DFT results

At the r2SCAN+rVV10 level, one Cs atom on substrate-free monolayer 1H-MoSe$_{2}$ with a Mo-centred vacancy complex that includes all six Se neighbours, three from each face (relaxed adsorption geometry) shows a Cs Bader charge of 0.85 e, an atomic moment of cesium by Hirshfeld analysis of 0.00 μ_B, a total magnetisation of 1 μ_B and a nearest-neighbour Cs–Se distance of 3.59 Å. At the r2SCAN on HSE06 geometries level, the Ca$_{\mathrm{Ga}}$–Ca$_{\mathrm{Ga}}$ center in GaN (charge -1, spin 1/2, about Cs symmetry, nucleus: Ga with 4 N at 1.94 to 1.96 Å, 3.36 Å from the atom with the most spin) (remark: the isotropic part lacks core polarization; in a test radical the isotropic part was over 25% off the all-electron value) shows a Fermi contact term for ⁶⁹Ga of -12.7 MHz and a b(⁶⁹Ga) (axial hf term, A∥ = a + 2b) of 0.52 MHz. At the HSE06 level, an H interstitial near where pseudomorphic Al$_{0.5}$Ga$_{0.5}$N meets the (0001) face of GaN (2.6 Å into the Al0.5Ga0.5N from interface 2, the N face, (000-1), of GaN against Al0.5Ga0.5N, bonded to 1 Ga + 1 N at charge +1, bonded to 1 Al + 2 Ga at charge -1) (remark: one site in one model) shows a net magnetic moment (spin only) in charge state +1 of 0.00 μ_B, a shortest bond length of the H atom, to N, charge state +1 of 1.007 Å and an intrinsic atomic orbital (IAO) partial charge of H in charge state +1 of 0.24 e. According to r2SCAN+rVV10, the reaction P=O + HCl → P(Cl)-OH of one molecule with one P=O bond in glassy phosphosilicate network of composition Si$_{32}$P$_{4}$O$_{74}$ with 0.125 P atoms per Si (avg. over 3 typical bond sites) (remark: this method missed its lab check on reaction energies; the glass is a bond-switching model; many such bonds gave no path) has a net reaction energy E$_{rxn}$ (reference: molecule in vacuum and empty glass matrix, negative values favorable) of 0.81 eV. At the r²SCAN level, an O atom (bonded to 3 In; 2.67 Å from the defect) at interstitial H (charge -1; as H on metal; nearest metals In at 1.8 Å, In at 1.9 Å, Zn at 2.9 Å, In at 3.0 Å and In at 3.2 Å) in indium zinc oxide (amorphous, 2 In per 1 Zn) (remark: not checked against measurements; a learned potential made the glass; usually not the lowest form at this charge; without the cell's charged background, about 0.2 eV higher per unit of positive charge; with the core hole its sign may differ) shows an initial-state O 1s core-level shift (CLS) from the mean O binding energy in the defect-free film of 0.24 eV and a defect-induced initial-state shift in the O 1s binding energy of the same atom of 0.06 eV. At the HSE06 on r2SCAN geometries level, Zn2SnO4 (P4122) with Ge on 12.5% of the Sn sites (1.5×10²¹ cm⁻³) (periodic array of neutral dopants, at the undoped r2SCAN lattice, no spin-orbit coupling) (remark: not checked against measurements) shows a relative conduction band velocity at E$_{F}$ assuming one electron per dopant (doped over undoped, with the dopant-array band-folding correction) of 1, a spectral weight of the unfolded conduction band at the hypothetical E$_{F}$ for n = N$_{dopant}$ of 99 %, a contribution of germanium orbitals to the conduction band at the hypothetical Fermi surface for one electron per dopant of 2.0 % and a percentage contribution of the replaced atom to the undoped conduction band, at the level it would fill to if each dopant gave one electron of 3.0 %. At the r²SCAN level, layered hexagonal phase of ZnS with a cadmium cation fraction of 50%, constrained to stay flat (zero stress, one Zn$_{24}$Cd$_{24}$S$_{48}$ special quasirandom structure (SQS)) (remark: not checked against measurements) shows an a of 4.168 Å and a cell length c of 5.851 Å. According to LAK on r2SCAN geometries, an O atom (bonded to 4 In; 3.59 Å from the defect) at interstitial H (charge -1; as a hydroxyl; nearest metals In at 2.6 Å, Zn at 2.6 Å, In at 2.6 Å, In at 2.9 Å and Zn at 2.9 Å) in amorphous In-Zn oxide (In:Zn = 1:1) (remark: such values missed their lab check; a learned potential made the glass; metals trap two of the electrons, and in HSE06 such forms are almost never as stable as charge +1; includes a lasting rearrangement of the glass) has a ¹⁷O QCC (C_Q) of -1.81 MHz. At the r²SCAN level, a V_O–N complex near the HfO$_{2}$/GaN(0001) interface (HfO$_{2}$/GaN interface #1 (Ga-polar, (0001)), 0.8 Å on the amorphous HfO$_{2}$ side) (remark: one site in one model; shallow levels aren't counted; includes a wider rearrangement of the stack; a more oxidized form may be more stable) shows a stable charge state at the VBM of GaN of 3 e and a stable defect charge state at E$_{F}$ = E$_{C}$ of GaN of -1 e. At the r2SCAN on r2SCAN+rVV10 geometries level, an I atom (bonded to 2 Zn of the surface) of reacted SiH2I2 (split into FH2ISi (with F from the slab, with no bond to the surface) and I (on Zn)) on fluorinated wurtzite ZnO(10-10), with 11.9 F per nm² (coverage 0.75 per nm²) (remark: the surface is metastable, as it has a lower form; other products may be lower) shows a Bader charge on I in the ground state of -0.30 e, a Bader atomic charge q(I) in the core-hole final state, hole charge counted of 0.23 e and an increase in the adsorbate's Bader electron population with the core hole (an overestimate of the charge transfer) of 0.43. According to B3LYP-D4/C-PCM, the 2nd TS for Si-O cleavage with HF$_{2}$⁻(aq) as the etching species and the SiF$_{3}$-OSiH$_{3}$ cluster standing in for SiO$_{2}$ (no further explicit waters, etchant at 1 mol/L, associative path; at this point: Si-F forms and H transfer) has a Si(central)–O(leaving) bond length of 1.811 Å, an imaginary frequency magnitude of 812 1/cm, a Si-F distance (forming bond) of 2.133 Å and a bond angle between the attacking and departing groups of 68 degrees. According to r2SCAN on HSE06 geometries, the Hf$_{\mathrm{Al}}$–V$_{\mathrm{Al}}$ center in α-Al$_{2}$O$_{3}$ (charge +2, spin 2, about C1 symmetry, nucleus: O with 4 Al at 1.89 to 2.04 Å, 5.11 Å from the atom with the most spin) (remark: the ground state is unsure; in a test radical the isotropic part was over 25% off the all-electron value) has an isotropic hyperfine parameter a for ¹⁷O of -11.4 MHz and a ¹⁷O dipolar hyperfine coupling T (A∥ = a$_{iso}$ + 2T) of -10.0 MHz. At the LDA level, wurtzite AlN with Be on 4.17% of the cation sites and Si on 4.17% of the cation sites (stress-free, one quasi-random Al44Be2Si2N48 cell, uniform polarization reversal through the layered hexagonal structure) (remark: the same calculation in r2SCAN+rVV10 missed its lab check; real films switch at far lower fields) shows a homogeneous-switching coercive field from the path's steepest slope, forward of 28.5 MV/cm and a theoretical intrinsic coercivity from the steepest slope of the polarization-reversal path, backward of 28.7 MV/cm. At the PBEsol level, Mg diffusion along the coincidence interface of Cu(111) with O-terminated α-quartz SiO2(0001) (matched at 4:1 surface cells, rotated by 0°, SiO2 strained by 2.8% and 2.8%) (remark: the same calculation in r2SCAN missed its lab check; an idealized interface; the defect probably lies lower away from the interface) shows a ΔE$_{seg}$ (reference: most stable solute site in bulk Cu, negative = segregation favored) of -3.18 eV. At the r2SCAN with half a core hole level, an O atom (neighbours Zn at 1.98 Å (which has 4 O), In at 2.18 Å (5 O), In at 2.23 Å (6 O), Zn at 2.24 Å (3 O); 3.2 Å from the defect) at an O vacancy (charge 0; the missing O was bonded to 3 Zn; nearest metals Zn at 1.5 Å, Zn at 1.7 Å, Zn at 1.7 Å, Zn at 2.9 Å and Zn at 3.2 Å) in indium zinc oxide (amorphous, 1 In per 2 Zn) (broadening width 1 eV, energies corrected to reproduce the experimental peak in ZnO) (remark: such values missed their lab check; a learned potential made the glass) shows a X-ray absorption onset E$_{onset}$ at the O K edge (0.25 Mb criterion) of 531.35 eV, an absorption-weighted mean photon energy ⟨E⟩ at the O K edge from 528 to 548 eV of 538.18 eV, a position of the 1st of 2 absorption peaks at the O K edge of 533.3 eV and a hν at the 2nd of 2 O K-edge absorption maxima of 545.9 eV. According to r2SCAN ΔSCF on r2SCAN+rVV10 geometries, a C atom (in C5H7O2; bonded to H and 2 C) of reacted acetylacetone (enol) (split into C5H7O2 (on In) and H (on O)) on hydroxylated bixbyite In$_{2}$O$_{3}$(111) substrate with 3.4 × 10¹⁴ bridging OH groups/cm² (adsorbate coverage of 0.56 per nm²) (remark: other products may be lower) has a C 1s core-level binding energy (CLBE, from the surface's pre-adsorption vacuum level, aligned to one measured peak) of 288.67 eV. According to r²SCAN, Cl solute at the fcc Ir Σ5 (001) twist grain boundary (Ir substitutional site, 0.6 Å off the boundary plane, 1 solute/0.74 nm²) (remark: this method missed its lab check) has a segregation energy relative to a substitutional site in bulk Ir (negative = favorable segregation) of -2.05 eV. At the r2SCAN+rVV10 level, an unsupported 6-cation-layer Hf$_{0.5}$Zr$_{0.5}$O$_{2}$ (100) slab cleaved from the centrosymmetric orthorhombic Pbcn phase (indices defined for lattice constants 4.9, 5.7, 5.2 Å, hafnium and zirconium occupying alternate planes, nothing adsorbed) (remark: not checked against measurements; it may have no barrier to the lower form; only metastable) shows a surface formation energy (mean of both faces) of 2.3 J/m^2, a ΔE$_{tot}$ w.r.t. the bulk P21/c phase of 828.5 meV per cation, an energy relative to the most stable structure found for this film of 60 meV per cation and an absolute electrostatic potential energy difference between the vacuum regions on either side of the slab of 0.00 eV. According to r2SCAN+rVV10, the band of the Si-O stretch of OH bonded to Si (mixed with the bend of OH bonded to Si; motion of the slab's own bonds; 5 modes per cell) at the reacting site before the step O-H* + Ir(EtCp)(cod) → O-Ir(cod)* + EtCpH (cod = 1,5-cyclooctadiene) on OH-terminated α-cristobalite SiO$_{2}$(101) with 4.9 single Si-OH groups per nm² (lateral cell size 1.6 nm²) has a mean length of the bonds involved in the stretch of 1.630 Å, a Cartesian force constant of the bonded pair projected onto the bond axis of 26.4 eV/Å² and a band composition (share of the assigned motion) of 51 %. According to rev-vdW-DF2, a bilayer of PtSSe (Se-Pt-S from the bottom) on HfS2 sliding from AbC AcB to AbC BaC stacking (sites lettered from the bottom, anions in capitals, strained to a common lattice) (remark: not checked against measurements; sensitive to the choice of valence shells) has an E$_{bind}$ in the AbC AcB configuration of 18.83 meV Å⁻², a sliding energy barrier per unit cell out of AbC AcB stacking of 23.20 meV per unit cell, an interlayer sliding barrier per area (AbC AcB start) of 2.041 meV Å⁻², a sliding energy barrier per unit cell out of AbC BaC stacking of 5.44 meV per unit cell and a theoretical interlayer shear strength, sliding out of AbC AcB stacking of 403 MPa. According to PBEsol on r2SCAN+rVV10 geometries, a free-standing HfO$_{2}$ slab (parent phase: antipolar orthorhombic Pbca, orientation: (001), cation layers: 6) (H$_{2}$O adsorbed on both surfaces at 2 per 52 Å² each, indexed to lattice parameters 10.0, 5.2 and 5.0 Å) (remark: the same calculation in r2SCAN+rVV10 missed its lab check; the bare film is only metastable) has a binding energy per adsorbed H$_{2}$O relative to the pristine film (negative for favorable binding) of -1.701 eV. At the r2SCAN on HSE06 geometries level, Bi$_{\mathrm{Zr}}$ in monoclinic ZrO$_{2}$ (charge 0, spin 1/2, about C1 symmetry, nucleus: O with 3 Zr at 2.13 to 2.26 Å and 1 Bi at 2.35 Å, 2.35 Å from the atom with the most spin) (remark: this charge is never the stable one; in a test radical the isotropic part was over 25% off the all-electron value) shows an isotropic hyperfine parameter a for ¹⁷O of -27.8 MHz and a ¹⁷O dipolar hyperfine coupling T (A∥ = a$_{iso}$ + 2T) of -9.58 MHz. According to RPBE on rescaled rev-vdW-DF2 geometries, subsurface interstitial O under the Si/Ti-terminated Ti5Si3(0001) surface (the most weakly bound atom of an adsorbed layer of 4.2 O atoms/nm² (2 per cell), with the others left on the surface, most stable site up to 2.15 Å deep) (remark: the same calculation in rev-vdW-DF2 missed its lab check on pure metals) has an energy referenced to oxygen adsorbed on the surface of -1.05 eV. According to B2GP-PLYP-D3(BJ)//ωB97X-D3(BJ), the gas-phase dissociative ionization e⁻ + VEt4 → VEt3⁺ (rearranged) + C2H5 + 2 e⁻ (remark: not checked against measurements; spin-contaminated) has a reaction threshold energy from thermochemistry at 0 K of 8.28 eV. According to RPBE//r2SCAN+rVV10, the ligand transfer F* + AlCl(CH3)2 → Cl* + AlF(CH3)2, which hands Cl to a top Y atom (originally bonded to 8 F) on YF$_{3}$(010) slab (lateral cell area of 1.66 nm²) (remark: r2SCAN+rVV10 missed its lab check on barriers; a higher saddle may lie on the way; a lower path may exist) has a forward activation barrier starting from the adsorbed reactant of 0.48 eV, an apparent activation barrier relative to the separated reactants of 0.18 eV, a reverse barrier from the adsorbed products of 0.69 eV and an overall energy barrier, desorption included (largest energy rise from any state to any later state) of 0.61 eV. According to r²SCAN, the Zr$_{\mathrm{La}}$–H$_{\mathrm{i}}$ center in A-type La$_{2}$O$_{3}$ (charge +2, C1 symmetry, atom: the defect's H, with 1 O, 1 Zr and 2 La as neighbours) (remark: the structure may be metastable in r2SCAN; further local modes may be missing) has a single-atom spring constant k$_{max}$ along the stiffest direction with all other atoms clamped of 35.0 eV/Å², a self-force constant along the middle principal axis with the rest of the lattice frozen of 4.34 eV/Å², an on-site force constant along the softest direction (all other atoms fixed) of 2.94 eV/Å² and a harmonic ZPE(H) − ZPE(D) of 89 meV. At the HSE06 ΔSCF on r2SCAN geometries level, a Zn atom (neighbours O at 1.90, 2.17 and 2.17 Å; H at 1.57 Å; nearest metal Zn at 2.82 Å; 1.57 Å from the defect) at interstitial H (charge -1; as H on metal; nearest metals Zn at 1.6 Å, Zn at 1.8 Å, Ga at 2.5 Å, Zn at 3.1 Å and In at 3.2 Å) in amorphous In-Ga-Zn oxide (In:Ga:Zn = 1:3:6) (remark: not checked against measurements; a learned potential made the glass; usually not the lowest form at this charge; without the cell's charged background, about 0.2 eV higher per unit of positive charge) shows a Zn 2p core-level binding energy shift relative to the Zn average in the defect-free film of 0.23 eV. According to HSE06 on r2SCAN geometries, heavily tellurium-doped AlP (F-43m, 1.5×10²¹ dopant atoms/cm³ on 6.25% of the phosphorus sites) (neutral dopants arranged periodically, fixed undoped r2SCAN cell, without spin-orbit interaction) (remark: this method missed its lab check) has an optical effective mass of the undoped host in the rigid-band approximation at the same electron concentration of 0.444 m_e and a rigid-band unscreened plasma energy of the pristine host at equal electron density of 2.17 eV. According to RPBE ΔSCF on r2SCAN+rVV10 geometries, a C atom (bonded to H and 2 C, and to Mo of the surface; one of 2 alike) of intact adsorbed Ru(EtCp)2 on bare Mo(110) (coverage 0.89 per nm²) (remark: not checked against measurements; partly dissociated, with a bond stretched by over 18%) has a core-level C 1s binding-energy shift (relative to C bonded to H, 2 C and Ru in gaseous Ru(EtCp)2, the lower in binding energy of 2 such, after adding the adsorbate-free surface's work function) of -1.50 eV. At the r²SCAN level, Fe on Si's site in MoSi2 [I4/mmm] (remark: not checked against measurements; may not be converged with the cell's size) shows a solution energy of Fe relative to bulk Fe and bulk Si of 1.85 eV. At the rev-vdW-DF2//r2SCAN+rVV10 level, the reaction O-H* + O-AlMe(OiPr)* → (O)2Al(OiPr)* + CH4 (later ligand exchange; following O-H* + AlMe2(OiPr) → O-AlMe(OiPr)* + CH4; the grafted Al is bonded to one O and one OH of the surface) on Si(100)-2×1 surface with one OH and one H per dimer and all OH groups aligned on one side of the row (periodic cell with a 1.18 nm² cross section) (remark: r2SCAN+rVV10 missed its lab check on barriers) shows a reaction barrier of 0.79 eV and a reverse-direction barrier height, max rise from a minimum to a saddle of 1.26 eV. At the HISS level, interstitial-type C defect near the boundary of non-crystalline HfO$_{2}$ on non-crystalline InGaZn$_{4}$O$_{7}$ (4.5 Å into the amorphous InGaZn4O7 from interface 2, bonded to 3 O at charge +4, bonded to 1 Ga + 2 O at charge +2) (remark: one site in one model; shallow levels aren't counted) shows a most stable defect charge state with the Fermi energy at the amorphous InGaZn$_{4}$O$_{7}$ valence-band edge of 4 e and a stable charge state with the Fermi level at the conduction band minimum of a-InGaZn$_{4}$O$_{7}$ of 2 e.